Computed values

* c-boron nitride, substitutional Si on the B site complexed with substitutional O on the N site (Si_B–O_N), charge 0, atom: B with 3 N at 1.53 to 1.75 Å and 1 Si at 2.05 Å, 2.1 Å from the defect: r²SCAN ΔSCF (remark: such values missed their lab check, which had only other elements) B 1s core-level binding energy shift from the defect-free crystal -2.06 eV, initial-state contribution to the B 1s core-level shift relative to the perfect crystal -1.47 eV, core-hole screening component of the boron 1s XPS chemical shift vs. the defect-free crystal -0.59 eV